DFT results

DFT (PBEsol) gives the (11-20) w-AlN surface (7.8 Å film) a calculated Eg of 2.7 eV. When bulk AlN (hexagonal, P63mc) is measured, the band gap is 6.0 eV.

DFT (PBEsol) predicts that the (001) surface of LiAgF4 (P21/c) (12.1 Å film) has a calculated Eg of 0.6 eV.

HSE03 predicts that CuAg3Cl4 (P-43m) has a calculated Eg of 1.9 eV.

HSE06 hybrid DFT predicts that a slab model of the (001) surface of LaSb (about 13 Å thick, with Sc for the outermost La) has a calculated Eg of 0.0 eV.

DFT (PBEsol) gives LaYScAlO6 (I-4, No. 82) a calculated Eg of 3.5 eV.

HSE06@PBE gives the (001) surface of ferruccite (NaBF4) (Cmcm) (13.7 Å film) a calculated Eg of 10.1 eV.

HSE06@PBE gives Mo2WS6 (Cm, No. 8) a calculated Eg of 1.3 eV.

DFT (PBEsol) gives TaNbO5 (Pmn2_1, No. 31) a calculated Eg of 2.0 eV.